A substitutional iron impurity at the gallium site (FeGa) in β-gallium oxide in C2/m, no. 12 (Ga octahedral site, q=+1, 2 unpaired spins) was studied in DFT-PBEsol, where its distance from Fe to O (the nearest O) equals 1.85 Å, its distance from Fe to O (the 2nd to 3rd nearest O) equals 1.87 Å, its distance from Fe to O (the 4th nearest O) equals 1.90 Å and its distance from Fe to O (the 5th to 6th nearest O) equals 1.98 Å.